{"compound": "Sc4As2PS", "space_group": "Imma, No. 74", "method": "PBEsol", "volume [Å³/atom]": 19}
{"compound": "Zr6RuIn", "space_group": "R-3, No. 148", "method": "MACE-MPA-0 (machine-learned potential)", "volume [Å³/atom]": 21}
{"compound": "ordered Au2Zn0.5Cd0.5SiSe4", "space_group": "Pm, No. 6", "method": "r2SCAN", "volume [Å³/atom]": 25}
{"compound": "Mg2Ga2Al3", "space_group": "C2/m, No. 12", "method": "PBEsol", "volume [Å³/atom]": 18}